First-principles data

With r2SCAN, we obtain for RbU2O6 [P4mm] a shear modulus of 62 GPa and a Young's modulus of 163 GPa.

With r2SCAN, we obtain for BaSn₂ [P-3m1] a shear modulus of 22 GPa and a Young's modulus of 55 GPa.